Simulation summary

We ran r²SCAN+rVV10 on monoclinic Br4Cl2HfTl2 (C2/m, No. 12) and found that its electrons per atom (filled shells, Tl 6s) is 2.0, its band centre from the valence band top (filled shells, Tl 6s) is -3.09 eV, its electrons per atom (filled shells, Tl 6p) is 0.7, its electrons per atom (filled shells, Hf 5d) is 2.5, its electrons per atom (filled shells, Br 4p) is 5.3 and its band centre from the valence band top (filled shells, Br 4p) is -1.39 eV.

When NiGe2P3 (Imm2) is calculated with r²SCAN, the electrons per atom (filled shells, Ni 3d) is 8.9, the band centre from the Fermi level (filled shells, Ni 3d) is -2.16 eV, the electrons per atom (filled shells, Ge 4s) is 1.3, the band centre from the Fermi level (filled shells, Ge 4s) is -9.84 eV, the electrons per atom (filled shells, Ge 4p) is 2.4 and the electrons per atom (filled shells, P 3p) is 3.6.